We ran DFT-r2SCAN on Ag2ZnNiO4 (C2/c) and found that its volume is 12 Å³ per atom.
We ran DFT-r2SCAN on MgBeSe2 (Pna2_1) and found that its volume is 21 Å³ per atom.
We ran DFT-r2SCAN on Cs2Rb6K4Na2Si4Te3F24 (R-3m) and found that its volume is 22 Å³ per atom.
When WNi9Pt2 (Immm) is calculated with DFT-r2SCAN, the volume is 12 Å³ per atom.
When K4NiPtC4 (P-3m1) is calculated with r2SCAN+rVV10, the volume is 23 Å³ per atom.
We ran r2SCAN+rVV10 on Ca3Pb2SnTe6 (C2/m) and found that its volume is 33 Å³ per atom.
When Cs18Ti4O17 (P2_1/c) is calculated with DFT-r2SCAN, the volume is 26 Å³ per atom.
When SrCa2CdS4 (Cmmm) is calculated with DFT-r2SCAN, the volume is 23 Å³ per atom.